Computed values

- MnNiTe2 [P-3m1, No. 164]: DFT-PBEsol unit cell dimension a 3.969 Å, unit cell dimension c 5.549 Å, crystal density 8.092 g/cm^3, average nearest-neighbor distance 2.661 Å, smallest interatomic separation 2.642 Å
- SnSiC2 [I-42d, No. 122], (110) surface, 6.7 Å film: DFT-PBE γ_surf 2.23 J m-2
- In3PSb2 [P3m1], Te substituting for Sb (site 1 of 2), 1 in 8: DFT-r2SCAN near-Fermi-level density of states (DOS, window half-width ≈ 0.4 eV) 0.121 states/eV per atom
- Ge3Si3N8 [Cc, No. 9], point defect Al_Ge (site 3 of 3), 1 in 6: DFT-r2SCAN (remark: doubtful: it includes the strain energy of another functional's geometry) energy of substitution -1.19 eV
- Ga6SeS5 [Cm], sheet, 1 layer: PBE0@PBE (remark: doubtful) conduction band minimum below the vacuum level 3.18 eV
- SnSi3 [Pmma, No. 51], point defect Ga_Sn, 12.5% Ga: DFT-r2SCAN unit cell dimension a 3.922 Å, b 8.098 Å, unit cell dimension c 5.743 Å, mean distance between the dopant and its 4 nearest neighbours 2.525 Å, lattice volume change on a per-atom basis -1.463 %
- ScGaO3 [C2/m, No. 12]: DFT-PBEsol average distance between Ga and its 4 nearest neighbours 1.858 Å
- FePtNi2 [Pmmm, No. 47], (110) surface, 8.3 Å film: DFT-PBE net magnetization 1.12 μ_B/atom
- WMo2 [Fmmm, No. 69]: DFT-r2SCAN unit cell dimension a 3.161 Å, b 4.475 Å, unit cell dimension c 13.40 Å, crystal density 13.17 g/cm^3, average nearest-neighbor distance 2.735 Å, smallest interatomic separation 2.733 Å
- hafnium oxide [Pca21, No. 29]: DFT-PBE (remark: doubtful: it includes the strain energy of another functional's geometry) formation energy from the elements -3.42 eV atom⁻¹ [experiment: HfO2 (phase not stated): formation enthalpy -1110 kJ/mol]
- SrPd2Ge2 [I4/mmm]: DFT-PBE (remark: doubtful: it includes the strain energy of another functional's geometry) formation energy from the elements -0.69 eV atom⁻¹
- GaAlNP [Cm, No. 8], (010) surface, 5.2 Å film: DFT-PBEsol conduction band minimum below the vacuum level 4.00 eV
- Mg3Br4Cl2, nanosheet: PW91 VBM depth below vacuum 7.66 eV
- AlBAs2 [R3m, No. 160], (11-20) surface, 5.5 Å film: DFT-PBEsol average nearest-neighbor distance 2.087 Å, film thickness t from the outermost nuclear positions 4.522 Å, smallest interatomic separation 1.786 Å
- Au3Mg2 [P-3m1, No. 164], point defect Au_Mg^×, 30-atom cell, Mg-rich: MACE-MPA-0 (machine-learned potential) E_form 1.50 eV
- fcc silver: DFT-PBEsol unit cell dimension a 4.054 Å, crystal density 10.75 g/cm^3, average nearest-neighbor distance 2.867 Å, average distance between Ag and its 12 nearest neighbours 2.867 Å [experiment: a = 4.086 Å (fcc, 298 K), density 10.5 g/cm³ (bulk)]
- NbSSe [R3m], sheet, 3 layers: PBE+D3(BJ) cleavage energy Ecl 0.61 J m-2
- NaCl-type tin selenide, (110) surface, 10.5 Å film: WC WF 4.04 eV [experiment: SnSe (Pnma): work function 3.9 eV]
- cobalt aluminate [Fd-3m, No. 227], point defect Al_Co^×, 56-atom cell, from the pure elements: WC (remark: doubtful: it includes the strain energy of another functional's geometry) E_form -3.89 eV
- rock-salt ZrC [Fm-3m], (001) surface, 14.0 Å film: DFT (LDA) (remark: doubtful: it includes the strain energy of another functional's geometry) γ_surf 2.02 J m-2 [experiment: ZrC (Fm-3m): mean surface energy 0.9 J/m²]
- PbBi, (110) thin film, about 12 Å thick ({100} on the underlying cubic axes), with In for the outermost Pb: DFT-PBEsol average nearest-neighbor distance 3.346 Å, vertical distance between the top and bottom atoms 9.834 Å, distance from a substituent to the closest unsubstituted atom of the slab 3.452 Å
- Hf2MoWO10 [Cm]: PET-MAD-S 1.6 (machine-learned potential) (remark: doubtful: the cell and its end members may not have kept one structure) ΔE_mix vs. Pm HfWO5 and Pm HfMoO5 2.901 meV/atom
- magnesium telluride [Cmc21, No. 36], point defect Bi_Te, under +1.5% of biaxial strain in the (10-10) plane, 1 in 16: DFT-PBE energy of substitution 2.60 eV
- ferroelectric orthorhombic zirconia, (100) surface, 10.6 Å film: DFT (LDA) (remark: doubtful) VBM depth below vacuum 7.73 eV
- SnGe2 [P-3m1, No. 164], (10-11) surface, 10.3 Å film, hydrogen-capped: DFT-PBEsol slab thickness between the outermost non-H nuclei 7.929 Å, shortest distance between non-H atoms 2.452 Å
- Hg3In [Pmmn, No. 59], (100) surface, 11.4 Å film: DFT-PBEsol (remark: doubtful: it includes the strain energy of another functional's geometry) γ_surf 0.34 J m-2
- Sn4C3Ge [R3m]: DFT-PBE unit cell dimension a 3.748 Å, unit cell dimension c 38.09 Å, crystal density 6.273 g/cm^3, average nearest-neighbor distance 2.264 Å, smallest interatomic separation 2.208 Å
- PtAuZn2Ge2 [R3m, No. 160], point defect Si_Ge (next to 1 Au, 3 Pt and 6 Zn), 1 in 8: DFT-PBEsol near-Fermi-level density of states (DOS, window half-width ≈ 0.4 eV) 0.369 states/eV per atom
- Cd2SSe [P4/mmm, No. 123], (110) surface, 5.5 Å film: RPBE (remark: doubtful: it includes the strain energy of another functional's geometry) γ_surf 0.00 J m-2
- CaAl2Si2, (11-20) thin film, about 8 Å thick, with Y for the outermost Ca: WC theoretical electronic band gap 0.00 eV
- BiSbSeTe2 [R3m, No. 160], nanosheet, 1 layer: DFT-r2SCAN (remark: doubtful) conduction band minimum below the vacuum level 4.23 eV
- Li4CdP2 [R-3m, No. 166], (11-20) surface, 10.9 Å film: BLYP conduction band minimum below the vacuum level 2.71 eV